Calculated properties

| formula | symmetry | case | functional | remark | result |
|---|---|---|---|---|---|
| SrThBr6 | Pmma | Tm on Th's site | r²SCAN+rVV10 with HSE06 band edges | further charges may be stable; 4f levels left out | (0/-1) charge transition level above the VBM 0.97 eV; (0/-1) charge transition level below the CBM 2.84 eV |
| trigonal AgC2N3(10-10) slab | P3121 | outermost layer N, subsurface C, a half layer of C2N2, N, Ag and N | r²SCAN+rVV10 | - | outward displacement of the outermost N atoms relative to the slab centre -0.02 Å |
| cubic Ti7NbN8(110) slab | Fm-3m | outermost layer Ti4N4, subsurface Ti3NbN4 | r2SCAN meta-GGA | - | electron work function 3.10 eV |
| 3C-SiC | - | point defect Fe_C, optimal growth conditions for forming the defect | r²SCAN with HSE06 band edges | - | formation energy (E_F = E_g/2) 4.94 eV |
| cubic MgZn3S4 | P-43m | point defect Gd_Zn | r²SCAN with HSE06 band edges | further charges may be stable; 4f levels left out | (+1/-1) charge transition level above the VBM 3.47 eV; (+1/-1) charge transition level below the CBM 0.10 eV |
| orthorhombic Si2N2O | Cmc21 | interstitial silver diffusion, orthorhombic, q=0, unpaired electrons: 1 | HSE06 hybrid DFT | - | barrier to migration in the [0 0 1] direction 0.47 eV |
| tetragonal AgHg2AlTe4 | I-42m | point defect H_i, optimal growth conditions for forming the defect | r²SCAN+rVV10 with HSE06 band edges | - | formation energy E_f of the defect with charge +1 for a Fermi level at the top of the valence band 0.98 eV; formation energy E_f of the defect with charge -1 for a Fermi level at the top of the valence band 2.56 eV |
| monoclinic OsSbSe | P21/c | point defect O_Se | r²SCAN with HSE06 band edges | further charges may be stable | (0/-2) charge transition level above the VBM 1.38 eV; (0/-2) charge transition level below the CBM 0.41 eV |